Simulation summary

| Compound | Symmetry | Theory | Result |
|---|---|---|---|
| MoTi3B4 | Pm | r2SCAN | B–B nearest-neighbor distance 1.81 Å; Mo–B nearest-neighbor distance 2.32 Å; Ti–B nearest-neighbor distance 2.32 Å |
| AlCu2Y2 | P4/mbm | r2SCAN | unscreened Drude plasma frequency ħω_p 4.12 eV; minimum Drude plasma frequency over polarization directions 3.68 eV; lowest volume plasmon energy Ep 13.39 eV; Q_LSP (−ε′/ε″) at 633 nm 0.31; solar-weighted absorptance of an optically thick sample 39 %; T_vis of a 10 nm film 31 % |
| PbAl2O4 (lead aluminate) | Ama2 | r2SCAN | bulk modulus B0 74 GPa |
| Pd2Sr2Ge | C2/c | r2SCAN | 400–700 nm absorption cross section per volume of a sphere in water in the small-particle limit 27 μm²/μm³; 700–1350 nm absorption cross section per volume of a sphere in water in the small-particle limit 5.5 μm²/μm³ |
| HgBiKBr6 | P312 | r2SCAN+rVV10 | splitting of the top two valence bands 0.01 eV |
| Al3PdIr2Sc3 | P-62m | r2SCAN | G 26.3 GPa; modulus of elasticity 74.1 GPa; Poisson coefficient 0.41; crystal density 7.59 g/cm3; modulus of hydrostatic compression 137 GPa; A^U 3.2 |
| RhBa2O4 | I4/mmm | HSE06 | theoretical band gap 0.00 eV |
| Hg2AsBr | Pmma | r2SCAN+rVV10 shifted to the HSE06 gap | zero-frequency electronic refractive index 2.91; high-frequency dielectric constant 8.45; n(589 nm) 3.74; optical birefringence (λ → ∞) 0.818; birefringence at 589 nm 2.178; lowest photon energy with direct absorption coefficient α_dir ≥ 1 μm⁻¹ 1.28 eV |